First-principles data

formula & system & method & remark & length of the C–H bond [Å] & C-C bond distance [Å] & length of the C–Hf bond [Å] & vertical position with respect to the top non-H surface atom prior to adsorption [Å] \\
\hline
amorphous SiO₂ surface with Si-CH₃ species at an areal density of 4.1 nm⁻² & C atom (in a molecule with no bond to the surface; bonded to H, 2 C and Hf; one of 8 alike) of intact adsorbed Hf(MeCp)2Me(OMe), 0.69 nm⁻² coverage & r2SCAN+rVV10 & one small patch, and a learned potential made the glass & 1.08 & 1.42 & 2.49 & 0.5 \\